Calculated properties

| Crystal | Space group | Theory | Remark | ΔE$_{mix}$ vs. P4mm YScCu$_2$O$_2$Se$_2$ and P4mm YScCu$_2$O$_2$Te$_2$ [meV/atom] |
|---|---|---|---|---|
| Y$_2$Sc$_2$Cu$_4$O$_4$TeSe$_3$ | I4mm, no. 107 | DFT-HSE06 | doubtful: it includes the strain energy of another functional's geometry | 0.523 |